First-principles data

| Compound | Case | Method | Remark | Result |
|---|---|---|---|---|
| hexagonal Ti5Si3 | r2SCAN-relaxed structure | PBEsol + Boltzmann transport with a constant relaxation time | the same calculation in r2SCAN missed its lab check on Hall coefficients for a constant mean free path | initial slope dρ_H/dB of the ordinary Hall resistivity for B ∥ a at 295 K (negative if electron-like) 0.167 ×10⁻¹⁰ m³/C; ordinary weak-field Hall coefficient at 295 K with the field along the c axis (negative for electron-like carriers) 6.40 ×10⁻¹⁰ m³/C; low-field ordinary Hall constant at 295 K, averaged over field directions (positive if hole-like) 2.24 ×10⁻¹⁰ m³/C |
| CsCl-type OsSi | r2SCAN-relaxed structure | LAK + Boltzmann transport with a constant mean free path | the same calculation in r2SCAN missed its lab check; the mean Hall coefficient's sign depends on the scattering that is assumed | ordinary RH (295 K, B → 0) -1.17 ×10⁻¹⁰ m³/C |